First-principles data

| Formula | Symmetry | Method | Remark | Result |
|---|---|---|---|---|
| YPbKBr6 | P-31c | r2SCAN+rVV10 | - | energy separation ΔE to the next valence band 0.00 eV |
| CuHoBaTe3 | Cmcm | r2SCAN+rVV10 | - | m_e*[100] 0.27 m_e; electron effective mass m_e* along the b direction 0.77 m_e; effective electron mass in the c direction 0.80 m_e |
| Sr2Au3Zn4In | P-4m2 | r²SCAN | metallic, and in good metals electrons carry most of the heat | Pugh's ratio B/G 3.34; longitudinal acoustic velocity 3.31 km/s; transverse sound velocity 1.53 km/s; mean acoustic wave velocity 1.72 km/s; Debye temperature (Θ_D) 184 K; minimum lattice thermal conductivity κ_min 0.46 W m⁻¹ K⁻¹ |
| Pt6Ba2GeB | R-3m | r²SCAN | - | number of 5p electrons per barium atom in filled states 6.0; normalized first moment of the occupied Ba 5p projected density of states about E_F -13.09 eV; number of 5d electrons per platinum atom in filled states 9.1; normalized first moment of the occupied Pt 5d projected density of states about E_F -3.21 eV; number of 4s electrons per germanium atom in filled states 1.5; normalized first moment of the occupied Ge 4s projected density of states about E_F -9.52 eV |
| Ca3GeSi2O9 | P-1 | r²SCAN | - | ⟨V_Bader⟩(Ca) 12.2 Å³; ⟨V_Bader⟩(Ge) 8.2 Å³; ⟨V_Bader⟩(Si) 2.9 Å³; ⟨V_Bader⟩(O) 17.1 Å³ |
| Ga2IrRu | Fm-3m | r²SCAN | - | Re ε_r at 633 nm wavelength 6.3; imaginary dielectric function ε_2(633 nm) 9.3 |
| vanadium(IV) oxide | P-1 | r2SCAN+U | - | electron band mass 5.40 m_e |
| SrCaMnS3 | Pnma | r2SCAN shifted to the HSE06 gap | - | RI (long-wavelength limit) 2.24; optical dielectric constant 5.02; refractive index at a wavelength of 589 nm 2.35; long-wavelength Δn 0.027; Δn(589 nm) 0.040; ν_d 15 |
| AgRu2La3 | P4/mmm | r²SCAN | - | ⟨V_Bader⟩(La) 22.0 Å³; ⟨V_Bader⟩(Ru) 25.3 Å³; ⟨V_Bader⟩(Ag) 28.4 Å³ |
| In5Ag3 | P63/mcm | r²SCAN | - | cell volume per atom 22.6 Å3/atom |
| Sn4AlZn3Ba2 | P-4m2 | r²SCAN | - | volume-normalized absorption cross section of a small nanosphere in water (400–700 nm) 12 μm²/μm³; volume-normalized absorption cross section of a small nanosphere in water (700–1350 nm) 5.2 μm²/μm³ |
| ZnLaLiAs2 | P3m1 | r²SCAN | - | distance between the nearest zinc and arsenic atoms 2.50 Å; distance between the nearest lithium and arsenic atoms 2.57 Å; distance between the nearest lanthanum and arsenic atoms 3.03 Å |
| Ba2Ge5N8 | Pmn21 | r²SCAN | - | average partial charge on barium by Bader partitioning 1.50 e; average partial charge on germanium by Bader partitioning 2.10 e; average partial charge on nitrogen by Bader partitioning -1.69 e |
| Co8YLa3P8 | P4/mmm | r²SCAN | - | highest spin moment in any atom-centred sphere 0.82 Bohr magnetons; energy of the lowest competing magnetic order relative to the lowest altermagnetic order -65 meV per magnetic atom |
| CoSc3 | Pnma | r²SCAN | - | unscreened plasma energy of the conduction electrons 1.69 eV; minimum unscreened ħω_p over polarizations 1.45 eV; energy of the lowest plasmon mode 13.42 eV; solar absorptance α_s (opaque) 45 %; T_lum (film thickness 10 nm) 22 %; width of the hyperbolic region 0.00 eV |
| PtLa2Si | P21/m | r²SCAN | - | cell volume per atom 26.1 Å3/atom |
| Zn9Ru2Y3 | Immm | r²SCAN | - | bulk modulus K 93 GPa |
| W2MgBa3O9 | C2 | r2SCAN+U | - | second-order elastic constant C11 249 GPa; second-order elastic constant C12 84.9 GPa; second-order elastic constant C13 85.9 GPa; second-order elastic constant C22 258 GPa; second-order elastic constant C23 84.5 GPa; second-order elastic constant C33 251 GPa |
| Ge3As2Se6 | R-3m | r2SCAN+rVV10 | - | m_e* in the ab plane 0.16 m_e; effective electron mass in the c direction 1.4 m_e |
| Pr2(HPO3)3·H2O | P21/c | r²SCAN | - | number of 2p electrons per oxygen atom in filled states 5.0; centre of gravity of the occupied O 2p states with respect to the top of the valence band -2.30 eV |
| Zr4CN3 | Pm-3m | r²SCAN | - | Zr 4d partial density of states at the Fermi level per eV per Zr atom 0.45; C 2p partial density of states at the Fermi level per eV per C atom 0.15; N 2p partial density of states at the Fermi level per eV per N atom 0.10 |
| Li3NaCs2As2 | Pm | r2SCAN+rVV10 shifted to the HSE06 gap | - | theoretical absorption threshold measured from the band-gap energy 0.48 eV; absorption threshold for vertical transitions at α = 10 μm⁻¹ 2.32 eV; α at 589 nm (direct transitions only) 5.7 per μm; maximum theoretical PV efficiency for a 0.5-micrometer-thick absorber (direct absorption only) 23.3 % |
| Hf2CoNiIr2Al2 | P-4m2 | r²SCAN | metallic, and in good metals electrons carry most of the heat | Pugh's ratio B/G 2.72; longitudinal acoustic velocity 4.82 km/s; transverse sound velocity 2.40 km/s; mean acoustic wave velocity 2.69 km/s; Debye temperature (Θ_D) 326 K; minimum lattice thermal conductivity κ_min 0.89 W m⁻¹ K⁻¹ |
| TiMg3BaN4 | Cm | r²SCAN | - | second-order elastic constant C46 -3.7 GPa |
| CoMnTa | Imma | r²SCAN | - | theoretical SOC-corrected band gap 0.00 eV |
| Sc2O7Te2 | C2/c | r²SCAN | - | effective mass of electrons at an angle of 4° to the crystallographic c axis 1.1 m_e; electron effective mass m_e* along the b direction 2.8 m_e; effective mass of conduction electrons along a direction inclined 4° to the reciprocal lattice vector a* 6.0 m_e |
| Am3AlNiS7 | P63 | r2SCAN shifted to the HSE06 gap | - | RI (long-wavelength limit) 3.58; optical dielectric constant 12.8; refractive index at a wavelength of 589 nm 1.67; long-wavelength Δn 0.258; Δn(589 nm) 0.230; absorption threshold for vertical transitions at α = 1 μm⁻¹ 1.44 eV |
| NbHf2Te2 | I4/mmm | r2SCAN+rVV10 | - | bulk modulus K 59 GPa |
| Ir2O2F3 | C2/c | r²SCAN | - | net magnetic moment μ 0.00 μB per atom |
| HgCuRb2Cl6 | I4/mmm | r2SCAN+rVV10 | - | formation energy relative to the convex hull 14 meV per atom; cohesive energy 2.89 eV atom⁻¹; mass per unit volume 4.03 g/cm3; ΔE_f with SOC -1.447 eV atom⁻¹ |
| Hf2BSe | R-3m | r²SCAN | - | ε_2^inter(3 eV) 12; ε_2^inter(5 eV) 9.4 |
| AgCu2Y2 | Cmmm | r²SCAN | - | closest Cu–Cu contact distance 2.43 Å; distance between the nearest copper and silver atoms 2.83 Å; distance between the nearest yttrium and copper atoms 2.89 Å |